Computed values

We ran rev-vdW-DF2 on r2SCAN+rVV10 geometries on the reaction Si-N + H2 → Si-H + H-N of one molecule with one Si-N bond in Si3N4 in non-crystalline form (at one 1.74 Å bond picked as typical, with the attacked Si bonded to 4 N, and the leaving N to 3 Si at angles of 109° and 130° to the bond) (remark: barely checked against measurements; a learned potential made the glass; probably about 0.2 eV too low, to judge by coupled cluster on molecules; the attacked bond doesn't fully break) and found that its energy of the activated complex relative to the free gas and the bare glass is 2.15 eV and its transition-state energy above the molecule's lowest state beside the bond is 1.45 eV.

When an In atom (bonded to 5 O; 2.89 Å from the defect) at interstitial H (charge +1; as a hydroxyl; nearest metals Ga at 2.4 Å, Zn at 2.4 Å, Ga at 2.6 Å, In at 2.9 Å and Ga at 3.1 Å) in amorphous In-Ga-Zn oxide (In:Ga:Zn = 1:3:6) is calculated with HSE06 on r2SCAN geometries (remark: such values missed their lab check, which had only other elements; a learned potential made the glass), the ¹¹⁵In quadrupole coupling C_Q (eQV_zz/h) is 182 MHz.

We ran r2SCAN-D4//ωB97X-D3(BJ) on the gas-phase dissociative ionization e⁻ + GaMe2(OH) → GaMe2 + OH⁺ + 2 e⁻ (remark: not checked against measurements) and found that its thermochemical threshold at 0 K is 17.53 eV.

When a freestanding (010)-oriented monoclinic Hf0.5Zr0.5O2 (P21/c) thin film with a thickness of 6 cation layers (Hf and Zr in alternate planes, with 2 H2O taken up on each face per 27 Å² cell) is calculated with HSE06 on r2SCAN+rVV10 geometries (remark: not checked against measurements; sensitive to the arrangement of H; the k-mesh can miss a band edge), the ionisation potential averaged over the two faces is 6.82 eV, the EA (average of both surfaces) is 1.33 eV and the theoretical E_gap (counting any surface states) is 5.49 eV.